We ran crystal optics for second-harmonic generation (r²SCAN+rVV10's bands, shifted to HSE06's gap) on PbSn(OH)4 [C2] (wavelength: 1064) and found that its walk-off of the best phase-matched direction at 1064 nm is 2.3 degrees, its birefringence at 1064 nm is 0.093 and its shortest phase-matched harmonic is 407 nm.
We ran crystal optics for second-harmonic generation (r²SCAN's bands, shifted to HSE06's gap) on Rb2ZnTiO4 [I-4] (wavelength: 1064) and found that its walk-off of the best phase-matched direction at 1064 nm is 0.4 degrees, its birefringence at 1064 nm is 0.029 and its shortest phase-matched harmonic is 518 nm.
When Rb2ThF6 [P-62m] (wavelength: 1064) is calculated with crystal optics for second-harmonic generation (r²SCAN's bands, shifted to HSE06's gap), the walk-off of the best phase-matched direction at 1064 nm is 0.9 degrees, the birefringence at 1064 nm is 0.028 and the shortest phase-matched harmonic is 277 nm.
We ran crystal optics for second-harmonic generation (r²SCAN's bands, shifted to HSE06's gap) on CaPbTi2O6 [Amm2] (wavelength: 1064) and found that its walk-off of the best phase-matched direction at 1064 nm is 1.8 degrees, its birefringence at 1064 nm is 0.077 and its shortest phase-matched harmonic is 468 nm.